Task: estimate the HSE12s result for HfScCo (space group Ima2).
Answer: volume 18 Å³/atom

Task: estimate the HSE result for BiIn₄Cu₂SbTe₄ (space group No. 21).
Answer: volume 33 Å³/atom